Calculated properties

Crystal; Space group; Case; Theory; Remark; Result
beta-Si3N4; P6_3/m, No. 176; Pb_{Si} center; r2SCAN with HSE06 band edges; -; "highest stable charge 0.00 e; lowest stable charge -2 e"
Ir(cyclo-CH2CHCHCHCHCH)* → Ir* + cyclo-CH2CHCHCHCHCH* on Ir(211); -; -; harmonic transition-state theory on optB88-vdW//rev-vdW-DF2; "the same calculation in rev-vdW-DF2 missed its lab check on barriers; a lower path, on which other bonds change too, may exist"; "log10 of the forward rate constant in s⁻¹ (200 °C) 3.4; log10 of the forward rate constant in s⁻¹ (300 °C) 5.1; log10 of the forward rate constant in s⁻¹ (400 °C) 6.3; log10 of the backward rate constant in s⁻¹ (300 °C, per site at unit coverages) 5.5"
Sn-alloyed polar Pca2₁ HfO2 with Sn on 12.5% of cation sites; -; stress-free, one quasi-random Hf28Sn4O64 cell, single domain, axis 1 the long one and 3 along the polarization as counted from fluorite; HSE06; not checked against measurements; "elastic constant C11 226 GPa; elastic constant C22 394 GPa; elastic constant C33 377 GPa; elastic constant C23 112 GPa; elastic constant C13 33 GPa; elastic constant C12 87 GPa"
amorphous Al2O3/amorphous InGaZn4O7 heterostructure; -; "Zn atom (bonded to 3 O at 1.95 to 2.07 Å; 2.0 Å from the defect's centre; 1.1 Å into the amorphous InGaZn4O7 from the interface) at N on O's site with added H (charge 0; 1.7 Å into the amorphous InGaZn4O7 from the interface) in a stack"; HSE06; "one small model of the interface; a lower structure may be missing"; intrinsic-atomic-orbital (IAO) charge of Zn (ground state) 1.51 e
charge-compensated Mg-doped tetragonal Hf0.5Zr0.5O2 (P42/nmc) with Mg on 3.12% of cation sites and vacancies on 1.56% of O sites; -; clamped to the polar phase's (001) plane at -2% biaxial strain, in its own lowest orientation, one quasi-random Zr16Hf15MgO63 cell; r2SCAN+rVV10; this method missed its lab check; energy relative to the polar Pca21 film 29.7 meV per formula unit
complex formed between CH3CH2OH and Si(O)(OSiH3)3 in the gas phase before they react to yield CH2CH2OH and Si(OH)(OSiH3)3; -; "doublet; second reactant: a molecular model of a non-bridging oxygen, which is an Si-O radical; surface modeled: silica"; ωB97M-V//ωB97X-D3(BJ); not checked against measurements; enthalpy at 298 K relative to the separated reactants -39.5 kJ/mol
the reaction SiCl2I* → SiClI* + Cl* on Si-terminated tetragonal MoSi2(112); -; -; optB88-vdW//rev-vdW-DF2; "the same calculation in rev-vdW-DF2 missed its lab check; the saddle has no imaginary mode on a rigid slab"; activation barrier from the adsorbed reactant 0.24 eV
a-SiO2 (4.1 OH/nm²); -; B atom (bonded to 3 Cl, and to O of the surface) of intact adsorbed BCl3, coverage 0.69 per nm²; r2SCAN ΔSCF on r2SCAN+rVV10 geometries; "not checked against measurements; one small patch, and a learned potential made the glass; the surface is metastable, as it has a lower form"; "core-level B 1s binding-energy shift (relative to B bonded to 3 Cl in gaseous BCl3) -0.87 eV; initial-state part of the B 1s shift (relative to B bonded to 3 Cl in gaseous BCl3) -0.06 eV; final-state (screening) part of the B 1s shift (relative to B bonded to 3 Cl in gaseous BCl3) -0.81 eV"
gas-phase dissociation AlH(NMe2)2⁺ → AlH(NMe2)⁺ + NMe2; -; -; ωB97M-V//ωB97X-D3(BJ); not checked against measurements; dissociation energy at 0 K 2.79 eV
interstitial N in a stack of monoclinic HfO2(010) between W(110) electrodes; -; 1.3 Å from the electrode's outer plane at interface 1, 9.4×10¹³ per cm²; r2SCAN; one site in one model; "number of Bader electrons that the electrode gains from the defect -1.28; length of the N atom's shortest bond, to W 2.08 Å; Bader charge of the N atom -1.58 e"
gas-phase reaction SiBrCl3 → SiCl3 + Br; -; -; optB88-vdW//PBE0-D3(BJ); -; reaction enthalpy at 298 K 357.9 kJ/mol
amorphous InGaZnO4; -; "O atom (bonded to 1 In, 1 Ga and 2 Zn; to 1 Ga and 2 Zn without the defect; 1.94 Å from the defect) at an O vacancy (charge +2; the missing O was bonded to 2 In and 1 Zn; nearest metals Zn at 2.0 Å, In at 2.1 Å, In at 2.3 Å, Zn at 2.7 Å and Zn at 3.1 Å)"; r2SCAN; "such values missed their lab check; a learned potential made the glass"; "quadrupole coupling C_Q of ¹⁷O -2.23 MHz; field-gradient asymmetry η 0.28"
wurtzite GaN with Sc on 8.33% of the cation sites; -; (0001) film at -1% biaxial strain, one quasi-random Ga44Sc4N48 cell, uniform polarization reversal through the layered hexagonal structure; r2SCAN+rVV10; "this method missed its lab check; real films switch at far lower fields"; "intrinsic coercive field from the path's steepest slope (forward) 44.4 MV/cm; intrinsic coercive field from the path's steepest slope (backward) 44.6 MV/cm"
a-HfO2 (6.7 OH/nm²); -; "reaction O-H* + Hf(OtBu)4 → O-Hf(OtBu)3* + tBuOH (Hf(OtBu)4 = tetrakis(tert-butoxo)hafnium) at a full inhibitor layer of (dimethylamino)trimethylsilane (bound by SiMe3(NMe2) + H* → SiC3H9* + C2H7N; 2.5 per nm²), 1.19 nm² cell"; rev-vdW-DF2//r2SCAN+rVV10; "not checked against measurements; a surface atom is drawn up, over an unknown barrier; one patch of a glass that a learned potential made; the top may be a constrained point on the way into the layer"; "transition-state energy (relative to the separated reactants) 0.61 eV; shift of the transition-state energy by the inhibitor (inhibited less uninhibited surface, each at its best site) 2.12 eV"
the reaction Sc(CH3NC(CH3)NCH2)* → Sc* + CH3NC(CH3)NCH2* on Al/Sc-terminated Al3Sc(111); -; -; harmonic transition-state theory on r2SCAN+rVV10//rev-vdW-DF2; "the same calculation in rev-vdW-DF2 missed its lab check on barriers; no saddle was found on the path"; "log10 of the forward rate constant in s⁻¹ (200 °C) -0.5; log10 of the forward rate constant in s⁻¹ (300 °C) 1.8; log10 of the forward rate constant in s⁻¹ (400 °C) 3.5; log10 of the backward rate constant in s⁻¹ (300 °C, per site at unit coverages) 10.0"
TiN; Fm-3m, No. 225; [011]-oriented step edge on the (100) face, unreconstructed, one layer high, from the vicinal (3 -1 1) surface with terraces 4.5 Å wide, second lowest-energy edge termination in PBEsol at midway chemical potentials, whose least coordinated atom is Ti with 3 neighbours, with 0.5 fewer N atoms per period than the crystal and its terraces would have; PBEsol; such dipoles came out smaller than the few measured ones; step dipole moment per period (positive if it lowers the work function) -0.149 D
decomposition of surface-bound WOI4 to surface-bound WI4 and oxygen adatom on W(110); -; -; RPBE//rev-vdW-DF2; "no saddle, as the path falls straight to the products; a reactant or product has no intact minimum; further bonds break past the saddle"; energy of the proposed path's top relative to the gas-phase reactant -4.80 eV
perovskite (CaTiO3)_8 containing 1 Ti-site Mg and 2 Ca-site La; -; lowest arrangement found, stress-free, space group P1, pseudocubic axes a ≤ b ≤ c; PBEsol on r2SCAN+rVV10 geometries; this method missed its lab check; "optical permittivity along a 5.86; optical permittivity along b 5.79; optical permittivity along c 5.79"
MoOF2 adsorbed on Mo(111); -; -; rev-vdW-DF2; this method missed its lab check on binding energies; "harmonic free energy of adsorption at 10 Pa (200 °C) -4.54 eV; harmonic free energy of adsorption at 10 Pa (300 °C) -4.24 eV; harmonic free energy of adsorption at 10 Pa (400 °C) -3.94 eV"
reaction Ir(Me-amd)* → Ir(CH3NC(CH3)NCH2)* + H* on Al/Ir-terminated IrAl(110); -; Me-amd: N,N'-dimethylacetamidinate; RPBE//rev-vdW-DF2; -; activation barrier from the adsorbed reactant 0.75 eV
TaN; P-6m2, No. 187; suspended (0001)-oriented film, 0.72 nm in thickness,, 5 atomic layers, both faces Ta-terminated, with 6.7 Cl atoms/nm² adsorbed in an ordered layer on the top face, 300 K, current along [1-100]; r2SCAN; "not checked against measurements; a slightly lower magnetic state may exist; the adsorbed atoms are so close that they probably repel and overlap; for the clean film: magnetic here, unlike the bulk, perhaps spuriously; for the clean film: functionals differ widely on its moments; for the clean film: not relaxed again in its lowest spin state; for the clean film: another spin state competes"; ratio to the clean film's ballistic conductance (along the same crystal direction) 0.776
the gas-phase dissociative ionization e⁻ + TaCl3(NH2) → TaCl2(NH2)⁺ + Cl + 2 e⁻; -; -; CCSD(T)//ωB97X-D3(BJ); not checked against measurements; thermochemical threshold energy at 0 K 11.31 eV
transition state of the gas-phase reaction HfCpCl3 + SiH3OH → Hf(OSiH3)Cl3 + CpH; -; "singlet path; second reactant: a molecular model of a lone silanol, in its smallest model; surface modeled: silica"; ωB97X-D3(BJ); -; "H-C distance (forming bond) 1.35 Å; H-C Mayer bond order (forming bond) 0.52"
a-GeS2; -; reaction Ge-S + HF → Ge-F + H-S of one molecule with one Ge-S bond, at one 2.23 Å bond picked as typical, with the attacked Ge bonded to 4 S, and the leaving S to 2 Ge at an angle of 109° to the bond; rev-vdW-DF2 on r2SCAN+rVV10 geometries; "not checked against measurements; a learned potential made the glass"; energy of the molecule beside the bond before it reacts (relative to the free gas and the empty glass) 0.02 eV
Ca2SnGe2; P4/mbm, No. 127; r2SCAN structure; PBEsol; -; "ballistic conductance per area (across the (001) plane) 0.270 ×10¹⁵ S/m²; ballistic conductance per area (across the (100) plane) 0.417 ×10¹⁵ S/m²; ballistic conductance per area (across the (110) plane) 0.395 ×10¹⁵ S/m²; ballistic conductance per area (across the (101) plane) 0.373 ×10¹⁵ S/m²; ballistic conductance per area (across the (111) plane) 0.386 ×10¹⁵ S/m²"
one HF molecule on free-standing monolayer 1H-WSe2 with two Se vacancies, one in each face and as close as they can be; -; -; RPBE-D3(0) on r2SCAN+rVV10 geometries; "r2SCAN+rVV10 missed its lab check on the few such cases measured; one such state, which may not be the lowest"; energy relative to the free gas (dissociated and chemisorbed) -0.24 eV
Ru interstitial in a-LaAlO3; -; charge 0, mean over cells; r2SCAN; a learned potential made the glass; "Bader charge of Ru (at the transition state of migration) 0.09 e; net spin moment (at the transition state of migration) 0 μB; distance from Ru to its nearest atom (at the transition state of migration) 1.93 Å; strain energy of the glass (at the transition state of migration) 2.26 eV"
HCl adsorbed on fluorinated α-Al2O3(1-102), with 8.2 terminal F and 8.2 bridging F per nm²; -; coverage 0.82 per nm², intact; rev-vdW-DF2//r2SCAN+rVV10; "not checked against measurements; the surface is metastable, as it has a lower form"; adsorption energy (negative if bound) -0.20 eV
rutile TiO2; -; V_{O} center, charge +1, spin 1/2, about Cs symmetry, nucleus: Ti with 5 O at 1.75 to 1.98 Å, 2.84 Å from the atom with the most spin; HSE06; "hardly checked against measurements for such a metal; the defect's images may have set the spin's place; much of the isotropic part may be the PAW potential's error; its structure isn't quite that of the measured centre; the orbital term is left out, and may be large"; "principal ⁴⁷Ti hyperfine value (smallest in size) -1.34 MHz; principal ⁴⁷Ti hyperfine value (middle in size) -1.78 MHz; principal ⁴⁷Ti hyperfine value (largest in size) -3.94 MHz; core-polarization part of the isotropic ⁴⁷Ti hyperfine coupling 3.57 MHz"
XeF2 adsorbate on the clean (110) face of rutile-structured SnO2; -; coverage 0.78 per nm², intact; ωB97M-V//r2SCAN+rVV10; "not checked against measurements; depends on the slab's thickness; at best metastable, as a reacted form is lower in r2SCAN+rVV10"; adsorption energy (negative if bound) -1.38 eV
amorphous Ga2O3; -; O atom (bonded to 3 Ga at 1.82 to 1.85 Å), defect-free, quenched sample 1; r2SCAN; "such values missed their lab check; a learned potential made the glass"; "quadrupole coupling C_Q of ¹⁷O 6.02 MHz; field-gradient asymmetry η 0.02"
missing O atom with H added, near the boundary of amorphous HfO2 on amorphous In3GaZn2O8; -; 0.1 Å into the amorphous HfO2 from interface 1; HSE06; "one site in one model; a lower structure may be missing; the passivant doesn't stay bonded at the defect; includes a wider rearrangement of the stack; not checked against measurements"; "binding energy (positive if bound) relative to interstitial H 5.6 Å into the amorphous HfO2 (Fermi level at the VBM of amorphous In3GaZn2O8) 0.93 eV; binding energy (positive if bound) relative to interstitial H 5.6 Å into the amorphous HfO2 (Fermi level at the CBM of amorphous In3GaZn2O8) 0.93 eV"